When InK3I4 (I4/mmm) (+2% uniaxial strain along [100]) is calculated with mBJ, the computed band gap is 2.81 eV.